Q: What does r2SCAN+rVV10 give for the reaction Ru(dmbd)(CO)3 → Ru(dmbd)(CO)2* + CO* (Ru(dmbd)(CO)3 = tricarbonyl(2,3-dimethylbutadiene)ruthenium) on bare cubic-phase TaN(100) with a distortion (surface cell area 1.54 nm²) (remark: a structure isn't fully relaxed; an unconfirmed saddle; the ideal slab's distortion is peculiar to this cell)?
A: The Bader charge on the reacting Ta atom in the transition state is 2.09 e, the Bader charge on the reacting Ru atom in the transition state is 0.69 e and the Bader charge on the reacting C atom in the transition state is 0.51 e.

Q: What does r2SCAN+rVV10 give for the reaction Hf(NMe2)4 → HfC6H18N3* + C2H5N* + H* (in which further bonds part too; Hf(NMe2)4 = tetrakis(dimethylamido)hafnium) on bare Ta(110) slab (surface cell area 1.23 nm²)?
A: The Bader charge on the reacting Ta atom in the transition state is 0.04 e, the Bader charge on the reacting Hf atom in the transition state is 1.94 e and the Bader charge on the reacting N atom in the transition state is -1.26 e.